r2SCAN run on orthorhombic MnCo3Ge2(100) slab (space group Pmma) finished: surface energy per unit area = 1.14 J/m2
r2SCAN run on tetragonal Zn2OSe(110) slab (space group I-42d) finished: surface energy per unit area = 0.57 J/m2
r2SCAN run on tetragonal Cu2FeGeSe4(110) slab (space group I-42m) (remark: may be polar) finished: surface energy per unit area = 0.50 J/m2
r2SCAN run on B2 AgCd(211) slab (remark: perhaps lowered by a distortion) finished: surface energy per unit area = 0.84 J/m2
r2SCAN+U run on orthorhombic LiCaP(100) slab (space group Pnma) finished: surface energy per unit area = 0.95 J/m2
r2SCAN run on hexagonal NaPt3Ga2(10-10) slab (space group P6/mmm) finished: surface energy per unit area = 1.28 J/m2
r2SCAN run on orthorhombic Mn2Fe3Al3(001) slab (space group Immm) finished: surface energy per unit area = 1.83 J/m2
r2SCAN run on cubic TiW3N4(310) slab (space group Pm-3m) (remark: perhaps lowered by a distortion) finished: surface energy per unit area = 0.41 J/m2
r2SCAN run on YTa2N4 (space group Cmcm), (001) surface finished: surface energy per unit area = 1.87 J/m2
r2SCAN+rVV10 run on MgCd3S4 (space group Pmn21), (230) surface finished: surface energy per unit area = 0.60 J/m2
r2SCAN+rVV10 run on orthorhombic NaErTi2O6(010) slab (space group Pmc2_1) finished: surface energy per unit area = 1.42 J/m2
r2SCAN run on monoclinic Ti6BN3(10-1) slab (space group P2_1/m) finished: surface energy per unit area = 2.30 J/m2